## Ta$_3$Mo (I4/mmm), (100) surface, 4.6 Å film
HSE results
calculated energy band gap: 0.00 eV